Simulation summary

Within r2SCAN+rVV10, MgCd4Te5 (P3m1) is found to have an ionisation energy of a hydrogen-like donor of 19.1 meV, an orbit radius of a donor electron in the hydrogenic model of 39.8 Å and a total (electronic + ionic) dielectric constant ε0 for screening of a point charge of 9.5.
Within r²SCAN, orthorhombic ZnBaOS (No. 63) is found to have an ionisation energy of a hydrogen-like donor of 41.5 meV, an orbit radius of a donor electron in the hydrogenic model of 11.5 Å and a total (electronic + ionic) dielectric constant ε0 for screening of a point charge of 15.0.